Calculated properties

Formula	Space group	System	Theory	Remark	Result
D024 Pt₃Ti(0001) slab	-	15.7 Å thick film	optB86b-vdW	doubtful: it includes the strain energy of another functional's geometry	surface energy 2.18 J/m2
VSr₂N₃	C2/c, No. 15	titanium on the vanadium site, substituted fraction x = 1/4	hybrid DFT (HSE06)	doubtful: it includes the strain energy of another functional's geometry	substitution energy 1.54 eV
vanadyl molybdate (VMoO₅)	Cm, No. 8	-	BLYP	doubtful: it includes the strain energy of another functional's geometry	energy of formation -2.23 eV/atom
Ti₄MgCa₃O₁₂	Pm, No. 6	-	DFT (r2SCAN)	-	volume 10.9 Å³/atom
Au4In4Sn3Sb	P1	-	DFT-PBEsol	-	density of states within about 0.4 eV of the Fermi level 0.389 states/eV per atom
LiCuZnHfS4	P222	-	DFT-PBEsol	-	mean electronic relative permittivity 6.702; long-wavelength refractive index (mean over directions) 2.589
In₂Ti₆N	P3̄m1, No. 164	-	PET-OMat-S (machine-learned potential)	-	lowest optical phonon at the zone centre (negative if imaginary) 98.76 cm⁻¹
WNbGeSi₃	P4mm, No. 99	-	MS-PBEl	-	density of states within about 0.4 eV of the Fermi level 0.247 states/eV per atom
Sn₂Ag₃Au₄(001) slab	C2/m, No. 12	17.1 Å thick film	MS1	-	density of states within about 0.2 eV of the Fermi level 0.287 states/eV per atom
ordered PbS₀.₅Se₀.₅(001) slab	P4/nmm, No. 129	12.3 Å thick film	hybrid DFT (HSE06)	-	ionization energy 4.70 eV
Sn₂Ag₂Ba₃	C2/m, No. 12	-	hybrid DFT (HSE06)	-	calculated band gap 0.00 eV
Ga₄In₃P₆As	Cm, No. 8	neutral missing indium atom (site 3 of 3), 28 atoms/cell	hybrid DFT (HSE06)	doubtful: the moment doesn't fit the electron count, so bands are partly filled on this k-mesh	calculated widest gap near the Fermi level 0.852 eV; calculated gap between filled and empty levels 0.000 eV; net spin moment of the cell 2 μB; largest spin moment on one atom 0.465 μB
AlNi₂Sc(110) slab	Fm3̄m, No. 225	8.5 Å thick film	mBEEF	-	work function 3.98 eV
InCdSbSe	R3m, No. 160	-	DFT (r2SCAN)	-	lattice constant a 4.515 Å; lattice constant c 21.86 Å
VZr₂Hf₂Se₁₀	C2/m, No. 12	-	HSE06+D3(BJ)	-	calculated band gap 0.00 eV
CoRuHfSc	F4̄3m, No. 216	iridium on the cobalt site, substituted fraction x = 1/8	DFT (LDA)	-	density of states within about 0.4 eV of the Fermi level 0.488 states/eV per atom; largest spin moment on one atom 0.003 μB